In the lab, As (A7, R-3m) shows a density of 5.72 g/cm³ (298 K). r2SCAN+D3(BJ) predicts that arsenic (As) (space group P4<sub>2</sub>/mnm, tetragonal) has a crystal density of 5.522 g cm⁻³, an average nearest-neighbor distance of 2.274 Å, a length of lattice vector a of 3.867 Å, a cell length c of 6.027 Å and a d<sub>avg</sub> (As site to first-shell neighbours) of 2.274 Å.

PBEsol gives TaWCo3Al3 (space group Pmm2) a crystal density of 9.776 g cm⁻³, an average nearest-neighbor distance of 2.489 Å, a length of lattice vector a of 2.795 Å, a b-axis length of 4.289 Å, a cell length c of 8.822 Å and a mean W-site bond distance (CN = 12) of 2.697 Å.